crystal & space group & theory & remark & result \\
\hline
Ti$_{2}$PdN & P6$_{3}$/mmc, hexagonal & PET-MAD-S 1.6 (machine-learned potential) & - & formation enthalpy -1.3 eV atom⁻¹ \\
ZrRuNiZn & F-43m & DFT (PBEsol) & doubtful: two programs disagree under PBEsol & bulk resistivity at room temperature 22 uOhm cm \\